First-principles data

## Pd8Cu2Sb [#12]
r2SCAN results
Pd-4d N(EF) per eV per Pd atom: 0.49
Cu-3d N(EF) per eV per Cu atom: 0.17
Sb-5s N(EF) per eV per Sb atom: 0.070
Sb-5p N(EF) per eV per Sb atom: 0.36